Computed values

When the (11-20) facet of scandium indium sulfide (ScInS2) (space group R-3m, No. 166) (5.5-Å-thick slab) is calculated with PET-OMAD-S (machine-learned potential), the surface energy is 0.79 J m-2.

We ran r2SCAN meta-GGA on the (11-20) facet of aluminum boride (AlB2) (space group P6/mmm, No. 191) (9.0-Å-thick slab) and found that its surface energy is 2.17 J m-2.

When the (100) facet of Au-Cu-Zn compound Au4Cu5Zn (space group C2/m, No. 12) (13.4-Å-thick slab) is calculated with r2SCAN+SOC (remark: doubtful: it includes the strain energy of another functional's geometry), the surface energy is 1.32 J m-2.

We ran HSEsol on the (110) facet of MgGa2GeO6 (space group C2/c, No. 15) (12.9-Å-thick slab) (remark: doubtful: it includes the strain energy of another functional's geometry) and found that its surface energy is 1.09 J m-2.

When the (100) surface of CoPS (space group Pmn21) (13.4 Å film) is calculated with r2SCAN+rVV10, the surface energy is 1.98 J m-2.

When the (101) facet of calcium cobalt antimonide (CaCo2Sb2) (space group I4/mmm, No. 139) (11.8-Å-thick slab) is calculated with optPBE-vdW (remark: doubtful: it includes the strain energy of another functional's geometry), the surface energy is 1.04 J m-2.

We ran r2SCAN+SOC on the (10-10) facet of Sc-Ru-Ir compound Sc3Ru2Ir (space group P-3m1, No. 164) (3.9-Å-thick slab) (remark: doubtful: it includes the strain energy of another functional's geometry) and found that its surface energy is 2.03 J m-2.

When the (100) facet of barium gallium germanide (BaGa2Ge2) (space group I4/mmm, No. 139) (17.8-Å-thick slab) is calculated with r2SCAN meta-GGA, the surface energy is 0.51 J m-2.

We ran SevenNet-l3i5 (machine-learned potential) on the (110) surface of Ni3AgAl4 (space group P4/mmm) (4.1 Å film) and found that its surface energy is 1.32 J m-2.

We ran DFT (PBEsol) on the (11-20) facet of LaZnAsN (space group P6_3mc, No. 186) (4.0-Å-thick slab) and found that its surface energy is 0.78 J m-2.

When the (110) facet of vanadium carbide (V3C) (space group Cmcm, No. 63) (8.4-Å-thick slab) is calculated with HISS (remark: doubtful: it includes the strain energy of another functional's geometry), the surface energy is 3.61 J m-2.

We ran LAK on the (010) facet of magnesium silver indium selenide (MgAgInSe3) (space group Cm, No. 8) (8.5-Å-thick slab) (remark: doubtful: it includes the strain energy of another functional's geometry) and found that its surface energy is 0.41 J m-2.

We ran r2SCAN meta-GGA on the (11-20) surface of Cs2PdTeO6 (space group P-3m1) (6.4 Å film) and found that its surface energy is 0.27 J m-2.

When the (110) facet of Pu (space group Fddd, No. 70) (10.3-Å-thick slab) is calculated with DFT (PBEsol), the surface energy is 2.02 J m-2.

When the (110) facet of Co-Pt-Ni compound Co5Pt4Ni4 (space group I4/m, No. 87) (13.0-Å-thick slab) is calculated with PET-OMat-S (machine-learned potential), the surface energy is 2.28 J m-2.

We ran SevenNet-0 (machine-learned potential) on the (100) facet of LaOBr (space group P4/nmm, No. 129) (12.3-Å-thick slab) and found that its surface energy is 0.61 J m-2.

We ran DFT (PBEsol) on the (100) facet of scandium gold oxide (Sc3AuO6) (space group P-1, No. 2) (9.6-Å-thick slab) and found that its surface energy is 1.39 J m-2.

When the (001) facet of In (space group P4_132, No. 213) (6.0-Å-thick slab) is calculated with r2SCAN meta-GGA, the surface energy is 0.34 J m-2. As measured, In (phase not stated) has a mean surface energy of 0.674 J/m² (high temperature, printed temperature unit doubtful).

We ran r2SCAN+SOC on the (100) facet of Sr-Pt-Ga-Al compound SrPt2GaAl (space group I-4m2, No. 119) (6.3-Å-thick slab) (remark: doubtful: it includes the strain energy of another functional's geometry) and found that its surface energy is 1.12 J m-2.

We ran DFT (PBEsol) on the (010) facet of zirconium titanium nitride (Zr2TiN2) (space group C2/m, No. 12) (4.6-Å-thick slab) and found that its surface energy is 1.74 J m-2.

When the (110) surface of Sr4ZnIn (space group P4/mmm) (5.6 Å film) is calculated with r2SCAN meta-GGA, the surface energy is 0.46 J m-2.

We ran optB88-vdW on the (010) surface of SrS2 (space group C2/c) (4.5 Å film) (remark: doubtful: it includes the strain energy of another functional's geometry) and found that its surface energy is 0.83 J m-2.

We ran r2SCAN meta-GGA on the (010) surface of CaBiO2Cl (space group P21/m) (4.1 Å film) and found that its surface energy is 0.54 J m-2.

We ran PET-MAD-S 1.6 (machine-learned potential) on the (001) surface of YPo (space group Fm-3m) (6.2 Å film) and found that its surface energy is 0.06 J m-2.